Calculated properties

Task: estimate the r²SCAN+rVV10 result for the coincidence interface of Al3Sc(111) with Ti(0001) (matched at 1:4 surface cells, rotated by 0°, Ti strained by -1.6% and -1.6%) (remark: not checked against measurements; an idealized interface).
Answer: W_cl inside Al3Sc (interfacial Al3Sc layer stays attached) 2.94 J/m^2

Q: What does r²SCAN+rVV10//rev-vdW-DF2 give for the surface reaction BH3* → BH2* + H* over Ru(0001) in the presence of 2.5 adsorbed acac groups per nm² (1.59 nm² cell, acac: acetylacetonate) (remark: the same calculation in rev-vdW-DF2 missed its lab check on clean surfaces' barriers; any barrier to entering the layer is left out; the top lies below the separated reactants or products)?
A: The energy of the activated complex relative to the reactant in the gas phase is -2.79 eV.